Computed values

## In$_{6}$N$_{4}$PAs (space group P3m1)
DFT-r2SCAN results
shear modulus (Hill average): 37.52 GPa
Young's modulus (Hill average): 99.79 GPa
elastic constant C11: 148.3 GPa
elastic constant C12: 72.65 GPa
elastic constant C13: 66.84 GPa
elastic constant C33: 171.8 GPa

## CdHg$_{4}$Se$_{3}$Te$_{2}$ (space group Cm)
Stillinger-Weber (force field) results
bulk modulus: 47 GPa

## Co2PdNi4 (space group I4mm)
MACE-MPA-0 (machine-learned potential) results
lowest optical phonon at the zone centre (negative if imaginary): 86.66 cm⁻¹

## PbSnO$_{3}$ (space group R-3)
PET-MAD-S 1.6 (machine-learned potential) results
remark: doubtful: it relaxed to a cell whose proportions differ from the given one's by over 8%
elastic constant C44: 13.90 GPa
Poisson's ratio (Hill average): 0.255
longitudinal speed of sound in a polycrystal: 3.158 km/s
transverse speed of sound in a polycrystal: 1.811 km/s
elastic Debye temperature: 230.9 K